rev-vdW-DF2 run on bilayer of BiTeI (I-Bi-Te from the bottom) on BiTeI (Te-Bi-I from the bottom) midway between AbC AbC and AbC BcA stacking, anion positions in capital letters, lowest atomic plane first (remark: not checked against measurements; sensitive to the choice of valence shells) finished: relative energy with respect to AbC AbC stacking = 19.62 meV per unit cell, interlayer separation measured between the facing planes of atoms = 3.425 Å
DFT-LDA run on bilayer of BiTeBr (Br-Bi-Te from the bottom) on BiTeBr (Te-Bi-Br from the bottom) in AbC CaB stacking, anion positions in capital letters, lowest atomic plane first (remark: not checked against measurements) finished: relative energy with respect to AbC AbC stacking = 66.84 meV per unit cell, interlayer separation measured between the facing planes of atoms = 3.581 Å
r2SCAN+rVV10 run on a parallel bilayer of CdCl2 on SnSe2 with its upper layer shifted 1/6 of the cell's long diagonal from AbC CaB stacking, sites lettered from the bottom, anions in capitals, strained to a common lattice, AbC AbC is at 1/3 (remark: not checked against measurements) finished: relative energy with respect to AbC AbC stacking = 39.36 meV per unit cell, interlayer separation measured between the facing planes of atoms = 3.515 Å, potential step (top vacuum minus bottom vacuum) = 46.6 mV
r2SCAN+rVV10 run on a bilayer of SnSSe (Se-Sn-S from the bottom) on ZrSe2 in AbC BcA stacking, sites lettered from the bottom, anions in capitals, strained to a common lattice (remark: not checked against measurements) finished: relative energy with respect to AbC AbC stacking = 14.35 meV per unit cell, interlayer separation measured between the facing planes of atoms = 3.203 Å, potential step (top vacuum minus bottom vacuum) = -356.3 mV, in-plane rigid-layer mode frequency = 12.6 1/cm, wavenumber of the rigid-layer breathing mode = 29.8 1/cm, transferred electron density Δn (bottom layer → top layer) = 1.83 ×10¹² cm⁻²
HSE06-D3(BJ) on r2SCAN+rVV10 geometries run on parallel bilayer ZnBr₂ (CdI₂ prototype) in the laterally shifted AbC BcA stacking, anion positions in capital letters, lowest atomic plane first (remark: not checked against measurements; sensitive to the layer spacing, which this method didn't relax) finished: relative energy with respect to AbC AbC stacking = 2.64 meV per unit cell
optB86b-vdW run on bilayer ZnBr₂ on HfSe₂ (CdI₂-type, parallel, AbC BcA), stacking listed bottom to top, anions in uppercase, layers strained to a common in-plane lattice constant (remark: not checked against measurements; sensitive to the choice of valence shells) finished: relative energy with respect to AbC AbC stacking = 11.18 meV per unit cell, interlayer separation measured between the facing planes of atoms = 3.232 Å